Relaxed structures from a DFT study of interstitial H at the Te core of the 30° Shockley partial in CdTe (F-43m)

They can include metastable forms and reference structures, such as a clean host or a free molecule. Learned potentials proposed many of the starting structures, and made any amorphous part.

The defect in the dipole's cell (Cd288HTe288, charge +1), relaxed in r2SCAN:
577
Lattice="24.8616 -22.7179 1.0841 23.4425 22.7179 -1.3517 0 0 18.5481" pbc="T T T"
Te 14.397 10.816 -0.655
Cd 33.173 11.841 -0.683
Te 30.512 10.87 -0.562
Te 19.811 7.058 -0.477
Te 27.886 7.078 -0.455
Cd 30.542 8.045 -0.534
Te 22.47 10.842 -0.486
Cd 17.081 11.759 -0.545
Cd 25.147 11.794 -0.493
Te 17.114 14.62 -0.548
Te 25.156 14.633 -0.472
Cd 19.805 15.555 -0.475
Cd 27.832 15.597 -0.525
Cd 27.96 4.248 -0.354
Cd 22.488 7.999 -0.443
Te 19.868 18.407 -0.396
Te 27.867 18.431 -0.442
Cd 22.562 19.373 -0.382
Te 30.875 -0.514 -0.125
Cd 17.453 0.38 -0.072
Cd 25.518 0.463 -0.131
Cd 33.485 0.511 -0.126
Te 20.353 -4.252 0.117
Cd 31.098 -3.354 0.114
Cd 23.016 -3.314 0.059
Te 36.614 -4.213 0.207
Te 33.911 -8.051 0.251
Cd 36.592 -7.098 0.33
Cd 15.054 -3.261 0.31
Cd 12.422 -7.172 0.558
Te 12.428 -4.373 0.566
Cd 39.323 -3.384 0.606
Te 9.727 -8.062 0.706
Cd 7.098 -3.304 0.806
Te 47.581 -0.5 0.848
Te 7.19 -0.467 0.923
Te 39.589 -0.505 0.904
Cd 44.936 0.471 0.91
Cd 4.557 0.503 1.067
Te 4.879 3.326 1.332
Cd 39.954 4.375 1.318
Cd 7.605 4.237 1.352
Te 39.931 7.177 1.398
Te 7.662 7.086 1.462
Cd 37.231 0.756 1.572
Te 37.253 3.51 1.636
Cd 10.382 7.949 1.602
Cd 34.538 8.118 1.619
Te 34.532 10.929 1.629
Te 13.136 3.188 1.665
Cd 13.062 11.786 1.652
Cd 15.809 4.186 1.816
Te 15.764 7.042 1.754
Te 31.901 7.107 1.783
Cd 18.447 7.983 1.835
Te 18.439 10.836 1.781
Te 26.492 10.852 1.824
Cd 21.122 11.776 1.831
Cd 29.162 11.804 1.763
Te 21.145 14.624 1.844
Te 29.15 14.633 1.79
Te 21.269 3.299 1.949
Cd 31.937 4.287 1.87
Te 23.858 7.073 1.88
Cd 26.527 8.018 1.862
Cd 23.828 15.578 1.851
Te 23.88 18.42 1.931
Cd 26.561 19.394 1.887
Te 29.312 3.287 1.971
Cd 23.937 4.236 1.979
Cd 13.703 0.394 2.082
Te 18.868 -0.487 2.248
Te 26.873 -0.495 2.197
Te 34.868 -0.506 2.205
Cd 21.512 0.475 2.184
Cd 29.521 0.462 2.178
Cd 24.4 -18.443 2.438
Te 24.378 -4.258 2.383
Te 32.491 -4.272 2.446
Cd 19.018 -3.31 2.445
Cd 27.049 -3.329 2.378
Te 21.714 -19.419 2.508
Te 24.47 -15.607 2.524
Cd 27.157 -14.659 2.504
Te 27.175 -11.817 2.525
Cd 29.861 -10.889 2.547
Te 21.78 -8.027 2.535
Te 29.848 -8.04 2.5
Cd 24.454 -7.093 2.484
Cd 35.18 -3.375 2.49
Cd 19.175 -14.615 2.614
Te 35.248 -11.897 2.645
Cd 21.823 -10.856 2.562
Cd 32.536 -7.133 2.558
Te 16.373 -4.291 2.597
Te 19.144 -11.796 2.655
Te 37.939 -8.058 2.662
Cd 16.418 -7.11 2.657
Cd 13.774 -10.876 2.831
Te 13.754 -8.062 2.885
Cd 40.635 -7.156 2.852
Te 40.69 -4.289 2.923
Cd 11.08 -3.54 2.881
Te 11.084 -0.649 2.938
Cd 8.378 -7.142 3.032
Cd 43.405 -3.366 3.009
Te 8.374 -4.318 3.111
Te 43.59 -0.517 3.218
Cd 8.456 0.533 3.243
Cd 40.979 0.514 3.229
Te 3.257 -0.482 3.387
Cd 0.609 0.482 3.443
Te 41.186 3.317 3.62
Te 8.976 3.298 3.682
Cd 38.592 8.112 3.73
Cd 11.749 4.114 3.942
Te 11.714 6.991 3.945
Te 35.905 7.209 3.929
Cd 35.857 4.414 3.968
Te 14.402 10.833 3.985
Cd 33.179 11.854 3.957
Cd 14.394 7.964 4.062
Cd 30.545 8.052 4.104
Te 30.518 10.877 4.077
Cd 17.087 11.769 4.093
Cd 25.154 11.8 4.146
Te 17.117 14.629 4.09
Cd 27.84 15.602 4.119
Te 17.221 3.29 4.18
Te 33.288 3.316 4.197
Te 19.824 7.072 4.164
Te 27.888 7.082 4.182
Cd 22.502 8.008 4.196
Te 22.477 10.851 4.151
Te 25.163 14.639 4.166
Cd 19.81 15.56 4.164
Te 19.872 18.411 4.242
Te 27.878 18.438 4.195
Te 25.307 3.295 4.308
Cd 19.898 4.227 4.258
Cd 27.961 4.252 4.282
Cd 22.566 19.374 4.258
Te 22.871 -0.482 4.509
Te 30.874 -0.512 4.512
Cd 17.515 0.474 4.548
Cd 25.524 0.467 4.504
Cd 33.485 0.512 4.511
H 11.37 -0.601 4.587
Te 14.867 -0.505 4.562
Cd 28.409 -18.444 4.735
Te 28.419 -4.267 4.707
Cd 31.098 -3.351 4.749
Cd 23.027 -3.313 4.698
Te 25.713 -19.404 4.751
Cd 20.429 -18.432 4.834
Te 28.489 -15.603 4.82
Cd 23.152 -14.648 4.848
Cd 25.833 -10.874 4.843
Te 25.806 -8.035 4.806
Cd 28.485 -7.11 4.811
Te 20.365 -4.259 4.765
Te 36.615 -4.214 4.843
Te 20.471 -15.604 4.925
Cd 31.186 -14.674 4.856
Te 23.153 -11.814 4.878
Te 31.213 -11.824 4.868
Te 33.912 -8.054 4.884
Cd 20.435 -7.088 4.858
Cd 15.018 -3.325 4.894
Cd 17.804 -10.859 4.983
Cd 33.913 -10.922 4.951
Te 17.768 -8.039 4.973
Cd 36.593 -7.099 4.964
Te 15.125 -11.793 5.14
Cd 12.408 -7.112 5.212
Cd 39.323 -3.384 5.242
Te 9.729 -8.046 5.347
Te 12.374 -4.291 5.261
Cd 7.118 -3.32 5.462
Te 39.588 -0.505 5.54
Te 47.582 -0.499 5.488
Cd 44.936 0.472 5.547
Te 7.253 -0.479 5.588
Cd 4.608 0.497 5.702
Te 4.893 3.326 5.961
Cd 7.61 4.253 5.993
Cd 39.955 4.376 5.954
Te 39.933 7.178 6.035
Te 7.663 7.101 6.092
Cd 37.231 0.758 6.21
Te 13.144 3.246 6.317
Te 37.254 3.512 6.274
Cd 10.379 7.969 6.254
Cd 34.54 8.126 6.257
Te 34.534 10.937 6.268
Cd 13.063 11.799 6.292
Te 15.772 7.054 6.398
Te 31.903 7.112 6.42
Te 18.445 10.847 6.418
Cd 29.171 11.82 6.401
Te 29.167 14.649 6.43
Cd 15.832 4.197 6.483
Cd 31.937 4.292 6.507
Te 23.867 7.08 6.52
Cd 18.454 7.995 6.474
Cd 26.536 8.027 6.5
Te 26.502 10.861 6.463
Cd 21.129 11.784 6.469
Te 21.151 14.631 6.482
Cd 23.835 15.584 6.49
Cd 26.576 19.401 6.53
Te 21.283 3.305 6.595
Te 29.312 3.29 6.608
Cd 23.95 4.243 6.618
Te 23.892 18.426 6.568
Te 26.872 -0.493 6.835
Te 34.869 -0.505 6.841
Cd 13.404 0.43 6.792
Cd 21.525 0.477 6.811
Cd 29.521 0.465 6.817
Te 18.876 -0.476 6.863
Te 24.382 -4.257 7.024
Cd 27.053 -3.327 7.017
Te 21.715 -19.418 7.144
Cd 24.4 -18.443 7.075
Cd 27.157 -14.657 7.139
Te 29.85 -8.039 7.135
Cd 24.457 -7.092 7.123
Te 32.492 -4.269 7.081
Cd 35.181 -3.374 7.126
Cd 19.002 -3.306 7.07
Te 24.472 -15.607 7.16
Te 27.176 -11.815 7.161
Cd 21.826 -10.856 7.202
Cd 29.863 -10.887 7.181
Te 21.784 -8.027 7.176
Cd 32.537 -7.13 7.189
Te 16.351 -4.268 7.219
Cd 19.178 -14.615 7.253
Te 35.248 -11.88 7.283
Te 19.148 -11.797 7.295
Te 37.94 -8.048 7.3
Cd 16.415 -7.089 7.288
Cd 13.771 -10.851 7.464
Te 13.749 -8.036 7.521
Cd 40.638 -7.15 7.49
Te 40.692 -4.284 7.56
Cd 43.406 -3.364 7.646
Cd 11.05 -3.263 7.58
Cd 8.396 -7.108 7.68
Te 8.404 -4.288 7.765
Te 43.59 -0.515 7.855
Cd 8.644 0.518 7.869
Cd 40.98 0.514 7.864
Te 3.278 -0.474 8.015
Te 11.174 -0.551 8.121
Cd 0.626 0.482 8.074
Te 8.96 3.33 8.319
Te 41.188 3.317 8.255
Cd 38.592 8.119 8.363
Cd 11.718 4.122 8.598
Cd 35.857 4.418 8.604
Te 11.716 7.007 8.585
Te 35.906 7.213 8.565
Te 14.405 10.844 8.623
Cd 33.179 11.862 8.597
Cd 14.394 7.977 8.703
Cd 30.546 8.057 8.742
Te 30.52 10.882 8.715
Cd 17.091 11.775 8.732
Te 17.12 14.635 8.727
Te 17.238 3.292 8.83
Te 33.288 3.318 8.833
Te 19.832 7.083 8.801
Te 27.891 7.085 8.821
Cd 22.51 8.016 8.834
Te 22.484 10.858 8.789
Cd 25.161 11.808 8.784
Te 25.173 14.647 8.804
Cd 19.813 15.564 8.801
Cd 27.849 15.615 8.757
Te 27.896 18.45 8.836
Te 25.31 3.297 8.949
Cd 19.908 4.24 8.901
Cd 27.963 4.254 8.92
Te 19.875 18.414 8.878
Cd 22.57 19.378 8.893
Te 14.948 -0.515 9.115
Te 22.863 -0.478 9.148
Te 30.876 -0.513 9.149
Cd 25.519 0.468 9.142
Cd 33.485 0.514 9.147
Cd 17.564 0.473 9.197
Te 28.422 -4.267 9.345
Cd 23.019 -3.309 9.332
Te 25.718 -19.403 9.385
Cd 28.414 -18.446 9.365
Te 25.809 -8.036 9.443
Cd 28.489 -7.111 9.449
Te 20.355 -4.249 9.393
Cd 31.101 -3.353 9.387
Cd 20.431 -18.433 9.472
Te 28.49 -15.603 9.453
Cd 31.183 -14.669 9.49
Cd 23.156 -14.649 9.486
Te 23.157 -11.815 9.515
Te 31.212 -11.818 9.504
Cd 25.838 -10.875 9.481
Te 33.911 -8.04 9.521
Cd 20.43 -7.079 9.492
Te 36.615 -4.209 9.481
Cd 15.001 -3.314 9.549
Te 20.474 -15.605 9.562
Cd 33.907 -10.904 9.585
Cd 17.802 -10.85 9.617
Te 17.763 -8.029 9.604
Cd 36.595 -7.093 9.604
Te 15.124 -11.786 9.769
Cd 12.414 -7.09 9.863
Te 12.366 -4.285 9.903
Cd 39.324 -3.382 9.88
Te 9.737 -8.04 9.988
Cd 7.129 -3.27 10.1
Te 47.588 -0.495 10.117
Te 39.589 -0.503 10.177
Te 7.256 -0.435 10.199
Cd 44.941 0.473 10.182
Cd 4.611 0.499 10.347
Te 4.88 3.333 10.601
Cd 7.591 4.266 10.626
Cd 39.955 4.374 10.588
Te 7.656 7.115 10.729
Te 39.934 7.176 10.665
Cd 37.23 0.757 10.843
Te 13.128 3.22 10.944
Te 37.254 3.512 10.908
Cd 10.365 8.002 10.873
Cd 34.54 8.126 10.894
Te 34.535 10.936 10.904
Cd 13.067 11.801 10.933
Te 15.77 7.052 11.032
Cd 29.175 11.83 11.038
Cd 15.799 4.193 11.108
Cd 31.938 4.292 11.144
Te 31.903 7.112 11.057
Cd 18.452 7.992 11.111
Cd 26.536 8.031 11.138
Te 18.444 10.845 11.056
Te 26.506 10.866 11.101
Cd 21.128 11.783 11.105
Te 21.151 14.631 11.118
Te 29.177 14.66 11.067
Cd 23.834 15.585 11.125
Te 21.283 3.305 11.236
Te 29.313 3.289 11.246
Te 23.867 7.082 11.16
Te 23.889 18.427 11.204
Cd 26.572 19.402 11.162
Cd 13.493 0.373 11.333
Cd 23.95 4.245 11.258
Te 18.877 -0.474 11.531
Te 26.872 -0.493 11.47
Te 34.868 -0.504 11.477
Cd 21.523 0.477 11.461
Cd 29.521 0.464 11.452
Cd 24.405 -18.443 11.711
Te 24.379 -4.256 11.656
Te 32.493 -4.27 11.721
Cd 19.003 -3.304 11.709
Cd 27.05 -3.328 11.652
Te 21.718 -19.417 11.781
Te 24.475 -15.607 11.798
Cd 27.163 -14.659 11.777
Te 27.179 -11.817 11.8
Cd 21.826 -10.855 11.835
Cd 29.866 -10.89 11.823
Te 21.783 -8.026 11.807
Te 29.851 -8.04 11.775
Cd 24.457 -7.091 11.757
Cd 32.538 -7.132 11.834
Cd 35.181 -3.373 11.764
Cd 19.178 -14.614 11.887
Te 35.244 -11.854 11.917
Te 19.148 -11.795 11.926
Te 37.941 -8.046 11.938
Cd 16.419 -7.084 11.928
Te 16.355 -4.268 11.858
Cd 13.774 -10.858 12.1
Cd 40.639 -7.149 12.128
Te 13.757 -8.044 12.158
Te 40.693 -4.283 12.197
Cd 8.404 -7.081 12.312
Cd 43.407 -3.363 12.282
Cd 11.111 -3.283 12.267
Te 8.433 -4.259 12.394
Te 43.591 -0.514 12.489
Cd 8.564 0.54 12.522
Cd 40.98 0.516 12.501
Te 3.269 -0.474 12.652
Te 11.162 -0.49 12.687
Cd 0.62 0.484 12.711
Te 8.948 3.343 12.947
Te 41.187 3.319 12.892
Cd 38.595 8.105 12.997
Cd 11.704 4.187 13.198
Cd 35.857 4.412 13.241
Te 11.703 7.049 13.204
Te 35.906 7.207 13.201
Cd 33.178 11.863 13.231
Cd 14.398 7.966 13.345
Te 14.405 10.836 13.262
Te 19.82 7.076 13.441
Cd 30.546 8.056 13.378
Te 22.477 10.853 13.426
Te 30.519 10.881 13.351
Cd 17.089 11.771 13.371
Cd 25.154 11.803 13.42
Te 17.118 14.63 13.365
Te 25.166 14.642 13.44
Cd 19.81 15.56 13.438
Cd 27.843 15.609 13.391
Te 17.222 3.289 13.454
Te 33.288 3.315 13.469
Cd 19.894 4.233 13.539
Te 27.89 7.084 13.457
Cd 22.499 8.011 13.472
Te 19.871 18.411 13.515
Te 27.886 18.442 13.469
Cd 22.565 19.376 13.528
Te 25.311 3.296 13.587
Cd 27.963 4.254 13.558
Te 14.9 -0.499 13.778
Te 22.874 -0.481 13.787
Te 30.874 -0.514 13.786
Cd 25.526 0.468 13.779
Cd 33.484 0.511 13.785
Cd 17.524 0.478 13.855
Te 25.715 -19.402 14.025
Cd 28.411 -18.443 14.008
Te 20.361 -4.256 14.026
Te 28.419 -4.268 13.981
Cd 31.098 -3.353 14.024
Cd 23.022 -3.312 13.969
Cd 20.431 -18.431 14.107
Te 28.492 -15.601 14.095
Cd 31.19 -14.673 14.139
Cd 23.155 -14.648 14.121
Te 31.214 -11.821 14.148
Cd 25.836 -10.875 14.117
Te 25.806 -8.035 14.08
Cd 20.434 -7.083 14.127
Cd 28.486 -7.112 14.087
Te 36.615 -4.21 14.119
Te 20.473 -15.603 14.198
Te 23.154 -11.814 14.152
Cd 33.911 -10.915 14.238
Te 17.769 -8.036 14.238
Te 33.912 -8.048 14.163
Cd 36.593 -7.095 14.242
Cd 15.019 -3.285 14.188
Cd 17.805 -10.855 14.252
Te 15.131 -11.802 14.398
Cd 12.413 -7.107 14.493
Cd 39.324 -3.382 14.517
Te 9.732 -8.039 14.621
Te 12.393 -4.299 14.568
Cd 7.122 -3.293 14.723
Te 7.233 -0.458 14.842
Te 39.591 -0.504 14.814
Te 47.579 -0.497 14.752
Cd 44.934 0.473 14.818
Cd 4.596 0.502 14.985
Cd 12.531 0.299 15.176
Te 4.881 3.33 15.24
Cd 39.955 4.374 15.227
Cd 7.604 4.247 15.279
Te 39.932 7.176 15.306
Te 7.662 7.097 15.377
Cd 37.231 0.755 15.48
Te 13.04 3.161 15.501
Te 37.254 3.51 15.546
Cd 10.38 7.959 15.544
Cd 34.538 8.118 15.529
Te 34.533 10.928 15.536
Cd 13.061 11.794 15.568
Cd 15.75 4.088 15.744
Te 15.739 6.976 15.667
Te 31.901 7.107 15.692
Cd 18.412 7.955 15.748
Te 18.429 10.815 15.692
Te 26.499 10.858 15.736
Cd 21.111 11.765 15.742
Cd 29.168 11.818 15.674
Te 29.166 14.647 15.702
Cd 31.937 4.287 15.781
Te 23.862 7.077 15.794
Cd 26.531 8.024 15.774
Te 21.141 14.616 15.755
Cd 23.823 15.575 15.761
Te 23.879 18.418 15.84
Cd 26.562 19.393 15.794
Te 21.277 3.3 15.87
Te 29.312 3.286 15.883
Cd 23.942 4.24 15.894
Te 26.871 -0.495 16.11
Te 34.868 -0.506 16.114
Cd 21.522 0.472 16.092
Cd 29.521 0.461 16.091
Te 18.881 -0.482 16.158
Cd 24.401 -18.443 16.349
Te 24.378 -4.257 16.295
Cd 18.996 -3.311 16.335
Cd 27.049 -3.329 16.289
Te 21.715 -19.417 16.419
Te 24.472 -15.607 16.435
Cd 27.159 -14.659 16.415
Te 27.176 -11.817 16.437
Te 21.78 -8.026 16.448
Te 29.849 -8.041 16.412
Cd 24.454 -7.092 16.395
Te 32.491 -4.271 16.358
Cd 35.18 -3.375 16.401
Cd 19.177 -14.615 16.525
Cd 21.824 -10.854 16.474
Cd 29.864 -10.891 16.462
Cd 32.536 -7.132 16.47
Te 16.355 -4.274 16.499
Te 35.246 -11.886 16.565
Te 19.146 -11.796 16.565
Te 37.939 -8.053 16.575
Cd 16.422 -7.084 16.558
Cd 13.779 -10.887 16.728
Te 13.77 -8.078 16.773
Cd 40.636 -7.154 16.765
Te 40.691 -4.287 16.834
Cd 8.394 -7.102 16.949
Cd 43.405 -3.365 16.92
Cd 11.058 -3.256 16.871
Te 8.405 -4.283 17.031
Te 43.59 -0.515 17.128
Cd 8.629 0.418 17.149
Cd 40.979 0.514 17.14
Te 3.25 -0.482 17.283
Cd 0.604 0.483 17.347
Te 11.202 -0.54 17.46
Te 41.186 3.317 17.531
Te 8.931 3.262 17.595
Cd 38.593 8.109 17.639
Cd 11.69 4.034 17.824
Te 35.905 7.208 17.838
Cd 35.858 4.412 17.878
Te 11.713 6.94 17.856
Cd 14.381 7.944 17.963
Te 17.202 3.233 18.089
Te 33.288 3.315 18.107
Te 25.307 3.291 18.222
Cd 19.859 4.21 18.162
Te 14.853 -0.548 18.304
Te 22.864 -0.482 18.427
Cd 28.41 -18.445 18.644
Te 28.419 -4.268 18.618
Te 25.713 -19.404 18.663
Cd 20.429 -18.432 18.746
Te 28.489 -15.603 18.732
Te 25.805 -8.036 18.717
Cd 28.485 -7.112 18.723
Te 20.471 -15.604 18.836
Cd 31.187 -14.679 18.775
Cd 23.153 -14.649 18.759
Te 23.153 -11.815 18.789
Te 31.213 -11.827 18.785
Cd 25.833 -10.875 18.755
Cd 20.429 -7.079 18.768
Cd 17.801 -10.855 18.89
Cd 33.91 -10.918 18.87
Te 17.763 -8.035 18.877
Te 15.125 -11.797 19.046
